Computed values

We ran DFT-LDA on MgZnS2 (space group P-4m2) and found that its calculated Eg is 2.6 eV.